Calculated properties

* Al8As7Sb (I-42m): evGW0@r2SCAN theoretical lowest direct bandgap 2.066 eV
* trigonal silver fulminate (AgCNO): B3LYP theoretical lowest direct bandgap 4.643 eV
* HgInLaTe3 (Cmcm): PBEsol Θ_D (elastic) 110.4 K
* LaIr2SnSi (I4mm): LDA (VWN) electronic DOS in a window of about ±0.2 eV centered on the Fermi energy 0.365 states/eV per atom
* Ge4Li4Y3 (Immm): MS-PBEl (remark: doubtful: it includes the strain energy of another functional's geometry) formation energy -0.70 eV per atom
* Fe2PtW (I-4m2): HSE06 magnetic moment 0.98 μB/atom
* CdF6Mo (R-3), biaxially strained by +1.6% in the (0001) plane: PBEsol volume per atom 15.7 Å³ per atom
* AlCuMgSe3 (Cm), cell parameters taken from CuCdAlSe3: HSE06 theoretical lowest direct bandgap 1.818 eV